## otherwise H-passivated 4H-SiC(0001), reaction H(g) + NH2* → NH* + H2(g) (abstraction by a radical) at a surface Si atom, H adsorbed on a neighbouring Si atom, 0.98 nm² slab cell
ωB97M-V//r²SCAN+rVV10 with a CCSD(T) cluster correction results
remark: r2SCAN+rVV10 missed its lab check on barriers
activation barrier from the adsorbed state: 0.83 eV
saddle-point energy relative to the separated reactants: 0.84 eV
Eb,rev referenced to the adsorbed products: 0.46 eV
overall kinetic barrier for reaction and desorption (largest cumulative climb between any state and a later one): 0.84 eV

## β-phase Si3N4(0001) at coverages of 6.0 NH2 nm⁻² and 6.0 NH nm⁻², reaction Ga-N-H* + TiCl4 → Ga-N-TiCl3* + HCl (next cycle's ligand exchange; following N-H* + GaMe3 → N-GaMe2* + CH4 and then N-GaMe2* + NH3 → N-GaMe(NH2)* + CH4 and then N-GaMe(NH2)* + NH3 → N-Ga(NH2)2* + CH4; the grafted Ga is bonded to one N and one NH2 of the surface), cell area 1.50 nm²
rev-vdW-DF2//r²SCAN+rVV10 results
remark: r2SCAN+rVV10 missed its lab check on barriers; a higher saddle may lie on the way
Ea (from the adsorbed state): 0.89 eV
relative energy of the TS (separated reactants = 0): -0.95 eV
reverse activation barrier Ea,r with respect to the adsorbed products: 0.17 eV